DFT results

amorphous HfO2 surface with an OH density of 6.7 nm⁻², H2 adsorbed on a full inhibitor layer of acetic acid (bound by AcOH + OH* → C2H3O2* + H2O; 6.7 per nm²), 1.19 nm² surface unit cell; HSE06-D3(BJ)//r2SCAN+rVV10 (remark: r2SCAN+rVV10 missed its lab check on layers' densities and losses; one patch of a glass that a learned potential made); E_ads of the molecule (negative = bound) -0.11 eV
TiN in Fm-3m, randomly placed O atoms on N sites, 2.9 per 100 lattice sites, or 6% of the N sites; PBEsol; crystal density 5.50 g/cm³; (V − V_perfect)/V_perfect at equal number of lattice sites (uncertainty ≥ 0.5 pp) 0.3 %
second intermediate in the aqueous cleavage of the Si-N bond of SiF3-NH2 (a cluster model of silicon nitride) by acid hydrolysis with H3O⁺, 3 further explicit waters, etchant at 1 mol/L, associative path; at this point: adduct; B3LYP-D4/C-PCM; Si–N(leaving group) distance 1.906 Å; interatomic distance between Si and O in the new bond 1.757 Å; angle θ between the newly formed bond and the bond to the leaving group (LG) 177 deg
tetragonal (P42/nmc) Hf0.5Zr0.5O2 with Ti on 12.5% of the cation sites, stress-free, one quasi-random Hf14Zr14Ti4O64 cell; r2SCAN+rVV10 (remark: the tetragonal cell is distorted, and is tetragonal only on average); mean Bader net atomic charge on titanium 2.34 e; mean Bader net atomic charge on hafnium 2.73 e; mean Bader net atomic charge on zirconium 2.70 e; mean Bader net atomic charge on oxygen -1.33 e
the aqueous cleavage of the Si-O bond of Si(OSiH3)F2-OSiH3 (a cluster model of SiO2) by OH⁻, 3 further explicit waters, etchant at 1 mol/L, associative path; ωB97M-V/SMD//B3LYP-D4 (remark: this method missed its lab check; the change with temperature is unreliable); largest free energy barrier at 80 °C measured from the reactants or any preceding minimum 66.5 kJ mol⁻¹; log10 of the per-bond transition state theory rate in s⁻¹ at 80 °C in 1 M etchant 3.0
the gas-phase addition MoOF4 + BH3 → MoH(BH2O)F4; transition-state theory with Eckart tunneling on PBE0-D3(BJ)//ωB97X-D3(BJ) (remark: not checked against measurements; may be far slower at low pressure); log10 rate constant (cm3 molecule-1 s-1, 100 °C, high-P limit) -16.0; log10 rate constant (cm3 molecule-1 s-1, 200 °C, high-P limit) -15.3; log10 rate constant (cm3 molecule-1 s-1, 300 °C, high-P limit) -14.9; log10 rate constant (cm3 molecule-1 s-1, 400 °C, high-P limit) -14.5
B out-diffusion at the Si-terminated tetragonal MoSi2(112) surface, initial state: most stable subsurface site down to 2.15 Å, final state: most stable surface site, 1.2 B atoms nm⁻²; RPBE + harmonic transition-state theory on rescaled rev-vdW-DF2 geometries and vibrations (remark: not checked against measurements); lg(k/s⁻¹) at 200 °C 4.0; lg(k/s⁻¹) at 300 °C 5.6; lg(k/s⁻¹) at 400 °C 6.7
layered hexagonal GaN doped with 4.17 cat% Sb, held flat, relaxed lattice parameters and positions (zero stress), one Ga46Sb2N48 SQS, no configurational averaging; r2SCAN (remark: not checked against measurements); lattice parameter a 3.296 Å; lattice constant c 4.988 Å
otherwise adsorbate-free Si(001)-2×1 at +3.0% in-plane strain, reaction Cl* + H* → HCl(g) (recombinative desorption) at the two atoms of one dimer (Si-Cl and Si-H), surface cell area 2.51 nm²; HSE06-D3(BJ)//r2SCAN+rVV10 (remark: not checked against measurements; a bare dimer is flat rather than buckled in some state; on this stretched face a flat dimer may be lower); reaction energy ΔEr to the isolated products 2.92 eV
In2O3:Mo (Ia-3, 6.25% of In sites, [Mo] = 1.9×10²¹ cm⁻³), neutral dopants periodically arranged on sites of symmetry -3 with 6-fold oxygen coordination, undoped lattice constants from r2SCAN, SOC omitted; LAK on r2SCAN geometries (remark: the same calculation in HSE06 missed its lab check; another form is close in energy, and other methods may prefer it; dopant states pin the Fermi level, so the carrier count is an estimate); Fermi level relative to the valence band maximum 2.446 eV; increase in the optical gap ΔEg,opt 0.514 eV
amorphous SiO2 surface with an OH density of 4.1 nm⁻², Mo(CO)6 adsorbed on a full inhibitor layer of butylphosphonic acid (bound by BuPO3H2 + OH* → PC4H10O3* + H2O; 3.4 per nm²), 1.45 nm² surface unit cell; r2SCAN+rVV10 (remark: one patch of a glass that a learned potential made; the slab has a lower form); shortest distance from the molecule's O to an inhibitor's H 2.49 Å; height of the precursor's Mo relative to the undisturbed layer's topmost non-H atom -1.1 Å; net charge of the adsorbed molecule by Bader charge analysis -0.03 e
amorphous WO3 with 4.1 × 10¹⁴ OH/cm² (model of W native oxide), MoO2Cl2 adsorbed on a full inhibitor layer of acetic acid (bound by AcOH + OH* → C2H3O2* + H2O; 3.4 per nm²), 1.46 nm² surface unit cell; transition-state theory on HSE06-D3(BJ)//r2SCAN+rVV10 (remark: not checked against measurements; one patch of a glass that a learned potential made; with estimated vibrations); activation energy for molecular desorption from the Arrhenius equation at 400 °C 0.97 eV; decadic logarithm of the molecular desorption rate constant in s⁻¹ at 250 °C 8.5; decadic logarithm of the molecular desorption rate constant in s⁻¹ at 400 °C 10.6; decadic logarithm of the molecular desorption rate constant in s⁻¹ at 550 °C 11.9